Calculated properties

Formula	Space group	Theory	Result
MgCoWCl7	C2/m	r2SCAN+U+rVV10	crystal density 3.78 g/cc; decomposition energy (negative if stable) 17 meV per atom
K2Ni2F9	P3m1	r2SCAN+U	crystal density 3.32 g/cc
Rb2AgAuF8	Fmmm	r2SCAN meta-GGA	crystal density 4.66 g/cc; decomposition energy (negative if stable) 0 meV per atom; cohesive energy of the solid 3.17 eV/atom
MnCo2PdN	P4/mmm	r2SCAN meta-GGA	crystal density 8.56 g/cc; decomposition energy (negative if stable) 30 meV per atom; cohesive energy of the solid 4.54 eV/atom; N(EF) 0.50 per eV per atom
CsAcCdTe3	Cmcm	DFT (PBE)	crystal density 5.39 g/cc; decomposition energy (negative if stable) -13 meV per atom; cohesive energy of the solid 3.24 eV/atom
LuHfIr2	Fm-3m	DFT (PBE)	crystal density 16.72 g/cc; decomposition energy (negative if stable) 49 meV per atom; cohesive energy of the solid 7.18 eV/atom; N(EF) 0.77 per eV per atom
KRuI3	P63/mmc	r2SCAN+rVV10	crystal density 5.02 g/cc; cohesive energy of the solid 3.00 eV/atom
BaSrScZr2N5	Imm2	r2SCAN meta-GGA	crystal density 5.20 g/cc; cohesive energy of the solid 5.74 eV/atom; N(EF) 0.19 per eV per atom
SrCo3O6	C2221	r2SCAN+U	crystal density 5.03 g/cc
SrPd2Zn2	I4/mmm	r2SCAN+rVV10	crystal density 7.31 g/cc; decomposition energy (negative if stable) 56 meV per atom; cohesive energy of the solid 3.38 eV/atom; N(EF) 0.30 per eV per atom
ordered MnCr2Se0.5S3.5	R3m	r2SCAN meta-GGA	crystal density 3.93 g/cc; decomposition energy (negative if stable) 1 meV per atom; cohesive energy of the solid 4.19 eV/atom
Li2BaCdAs2	Pmc21	r2SCAN meta-GGA	crystal density 4.88 g/cc; decomposition energy (negative if stable) 0 meV per atom; cohesive energy of the solid 2.92 eV/atom
RhIn3	P42/mnm	r2SCAN meta-GGA	crystal density 8.37 g/cc; decomposition energy (negative if stable) -47 meV per atom; cohesive energy of the solid 3.55 eV/atom; N(EF) 0.19 per eV per atom
Bi2MgTe4	R-3m	r2SCAN+rVV10	crystal density 6.94 g/cc; decomposition energy (negative if stable) 9 meV per atom; cohesive energy of the solid 2.89 eV/atom
EuAl2Te4	I422	r2SCAN meta-GGA	crystal density 5.14 g/cc; decomposition energy (negative if stable) 15 meV per atom; cohesive energy of the solid 3.60 eV/atom
In4Hf3O12	P-1	r2SCAN meta-GGA	crystal density 8.44 g/cc; decomposition energy (negative if stable) 56 meV per atom; cohesive energy of the solid 6.02 eV/atom